near-interfacial H_i defect in a heterostructure of a-Al2O3 on bixbyite In2O3(001), 7.3 Å into the bixbyite In2O3 from interface 1, bonded to 1 O at charge +1, bonded to 2 In at charge -1 | HSE06 (remark: one site in one model; a metastable level; this method missed its lab check; includes rebonding) | vertical level above valence band of bixbyite In2O3 (charge 0 to -1) 3.31 eV | Franck-Condon relaxation energy in charge state -1 after the vertical transition from 0 1.05 eV | vertical level above valence band of bixbyite In2O3 (charge -1 to 0) 1.13 eV | Franck-Condon relaxation energy in charge state 0 after the vertical transition from -1 1.13 eV | mass-weighted structural difference between the equilibrium geometries in charge states 0 and -1 4.0 amu^½ Å